DFT results

amorphous AlF$_{3}$, ligand transfer F* + B(CH3)3 → CH3* + BF(CH3)2, which hands CH3 to a top Al atom (originally bonded to 5 F), cell area 1.39 nm² / r²SCAN+rVV10 (remark: one site of one small amorphous model) / C-Al distance at the transition state (a bond that the reaction forms) 2.00 Å / B-F distance at the transition state (a bond that the reaction forms) 1.46 Å / B-C distance at the transition state (a bond that the reaction breaks) 2.30 Å / F-Al distance at the transition state (a bond that the reaction breaks) 1.91 Å / lower bound on the transition state's imaginary frequency 167 cm-1